- Fe2Ni3Cu in P4/mmm: DFT-r2SCAN compression modulus 192 GPa
- MgNi2In in P4/mmm: DFT-PBEsol compression modulus 121 GPa
- Ca4Cd2SbAsBi2 in Cm: PET-MAD-S 1.6 (machine-learned potential) compression modulus 38 GPa
- Mg4ZnHgO6 in C2/m: DFT-PBEsol compression modulus 153 GPa
- Li4NI in R-3m: DFT-PBEsol compression modulus 37 GPa
- BaRaPb2F8 in P4/mmm: PBE0-1/3+SOC compression modulus 65 GPa
- Ag4CuIn in P3m1: DFT-r2SCAN compression modulus 94 GPa
- Y3In3ZrTe8 in R-3m: PET-OMAD-S (machine-learned potential) compression modulus 27 GPa